{"compound": "hexagonal gallium nitride", "system": "nearest-neighbor Cd_Ga–P_N pair, charge 0, spin 1/2, about Cs symmetry, nucleus: Ga with 4 N at 1.93 to 1.95 Å, 4.91 Å from the atom with the most spin, mean of 2 alike", "method": "DD-PBE0 on HSE06 geometries", "CQ(⁶⁹Ga) [MHz]": -5.64, "site spin magnetisation (Voronoi-cell integration) [electrons]": 0.003}
{"compound": "β-gallium oxide", "space_group": "#12", "system": "nearest-neighbor Li_Ga–N_O pair, charge +2, spin 1/2, on the Ga site with 4 O at a mean 1.84 Å and the O site with 3 Ga at a mean 1.87 Å, about C1 symmetry, nucleus: Ga with 4 O at 1.83 to 1.88 Å, 5.49 Å from the atom with the most spin", "method": "DD-PBE0 on HSE06 geometries", "CQ(⁶⁹Ga) [MHz]": 14.6, "site spin magnetisation (Voronoi-cell integration) [electrons]": 0.001}